Calculations on orthorhombic ordered CsRbTe0.5Se0.5 (space group Aem2) with r²SCAN yield a ΔE relative to the Imma configuration of -0.200 meV per atom.
With HSE, we obtain for trigonal ordered WTiS0.5Te3.5 (space group P3m1) (remark: doubtful: it includes the strain energy of another functional's geometry) an enthalpy of formation of -0.45 eV/atom.
With BEEF-vdW, we obtain for orthorhombic La3LuBiSb3 (space group Amm2) a calculated VBM–CBM gap of 0.00 eV.
Calculations on BeZn4Se2Te3 (space group R3m) with SCAN (remark: doubtful: it includes the strain energy of another functional's geometry) yield an enthalpy of formation of -0.56 eV/atom.